Calculations on the reaction Ru(tmm)(CO)3 → Ru(tmm)(CO)2* + CO (Ru(tmm)(CO)3 = tricarbonyl(trimethylenemethane)ruthenium) on (101)-oriented α-cristobalite SiO2 capped with 4.9 OCH3 per nm² of surface (1.63 nm² supercell, gas pressure 10 Pa) with transition-state theory on optB88-vdW//r2SCAN+rVV10 (remark: r2SCAN+rVV10 missed its lab check on sticking probabilities) yield a log10 of the net turnover frequency in s⁻¹ at 150 °C, neglecting competing reactions of -13.9, a log10 of the net turnover frequency in s⁻¹ at 250 °C, neglecting competing reactions of -11.3, a log10 of the net turnover frequency in s⁻¹ at 350 °C, neglecting competing reactions of -9.4 and a log10 of the net turnover frequency in s⁻¹ at 450 °C, neglecting competing reactions of -8.1.
With transition-state theory on optB88-vdW//r2SCAN+rVV10, we obtain for the reaction Ru(tmm)(CO)3 → Ru(tmm)(CO)2* + CO* (Ru(tmm)(CO)3 = tricarbonyl(trimethylenemethane)ruthenium) at a full inhibitor layer of butylsilane (bound by SiH3(nBu) → SiC4H11* + ½ H2; 5.6 per nm²) on bare TiN(100) slab (1.78 nm² supercell, gas pressure 10 Pa) (remark: not checked against measurements; from a constrained structure, not a true saddle; its electronic state is in doubt; the final products' energy is unknown; with estimated vibrations) a log10 of the net turnover frequency in s⁻¹ at 150 °C, neglecting competing reactions of -67.5, a log10 of the net turnover frequency in s⁻¹ at 250 °C, neglecting competing reactions of -55.0 and a log10 of the net turnover frequency in s⁻¹ at 350 °C, neglecting competing reactions of -46.5.
With r2SCAN+rVV10, we obtain for ZrCl4 adsorbed on a full inhibitor layer of (dimethylamino)trimethylsilane (bound by SiMe3(NMe2) + H* → SiC3H9* + C2H7N; 2.5 per nm²) on amorphous HfO2 with 6.7 OH/nm² (cell footprint 1.19 nm²) (remark: not checked against measurements; one patch of a glass that a learned potential made) a molecular adsorption energy (negative if bound) of -1.22 eV.
Calculations on tetrakis(tert-butoxo)hafnium adsorbed on Ru(0001) + (2×2)-O_hcp at θ = 1/4 (cell footprint 1.76 nm²) with rev-vdW-DF2//r2SCAN+rVV10 (remark: not checked against measurements; includes a rearrangement of the surface) yield a molecular adsorption energy (negative if bound) of -1.50 eV.
With rev-vdW-DF2//r2SCAN+rVV10, we obtain for the reaction [C4H9S]* + Ru(tmm)(CO)3 → [C4H9S]Ru(tmm)(CO)2* + CO (Ru(tmm)(CO)3 = tricarbonyl(trimethylenemethane)ruthenium) at a full inhibitor layer of butanethiol (bound by BuSH → C4H9S* + ½ H2; 6.1 per nm²) on W (110), bare (cell footprint 1.48 nm²) (remark: not checked against measurements; from a constrained structure, not a true saddle) a transition-state energy referenced to the reactants at infinite separation of 8.57 eV and an activation barrier from the adsorbed state of 8.83 eV.